First-principles data

Q: What does HSE06 hybrid DFT give for monoclinic Ba$_2$Ag$_2$Te$_2$Se (#12)?
A: The calculated min. direct gap is 2.012 eV.

Task: estimate the vdW-DF2 result for tetragonal cadmium metatantalate (#136).
Answer: calculated min. direct gap 2.699 eV

Task: estimate the HSE06+D3(BJ) result for monoclinic SnPt$_2$Se$_6$ (tin platinum selenide) (#12) (-1% uniaxial deformation along [010]).
Answer: calculated min. direct gap 1.614 eV

Task: estimate the HSE06 hybrid DFT result for tetragonal zircon BVO (#141) (-0.8% equibiaxial strain in (100)).
Answer: calculated min. direct gap 3.817 eV, strain energy 1.921 meV per atom and average in-plane normal stress (+ tensile, − compressive) -2.462 GPa

Task: estimate the optPBE-vdW result for Ca2AgBiSe4 (P2/m).
Answer: calculated min. direct gap 0.772 eV

Task: estimate the DFT-LDA result for C14H24Ge2 (C2/m) (at 2 GPa).
Answer: calculated min. direct gap 4.312 eV

Task: estimate the evGW0@r²SCAN result for dolomite CaMgC$_2$O$_6$ (-0.8% uniaxial deformation along [11$\bar{2}$0]).
Answer: calculated min. direct gap 9.872 eV

Task: estimate the MS1 result for trigonal W$_3$Se$_4$Te$_2$ (#156) (at a pressure of 3 GPa).
Answer: calculated min. direct gap 0.918 eV

Task: estimate the HSE06+D3 result for triclinic C$_6$H$_3$I$_2$NSe$_3$ (#2).
Answer: calculated min. direct gap 1.015 eV and directionally averaged hole effective mass (harmonic mean) 2.100 m_e

Q: What does HSE06 hybrid DFT give for orthorhombic ZnHg$_2$Te$_3$ (zinc mercury telluride) (#36) (with the lattice vectors of CdHg$_2$Te$_3$)?
A: The calculated min. direct gap is 0.392 eV.

Q: What does HSE06 hybrid DFT give for ScTaO4 (P21) (+4.5% shear strain between [100] and [010])?
A: The calculated min. direct gap is 4.699 eV.

Q: What does r²SCAN+D4 give for triclinic C$_4$H$_5$N$_3$O$_2$ (#1)?
A: The calculated min. direct gap is 2.446 eV.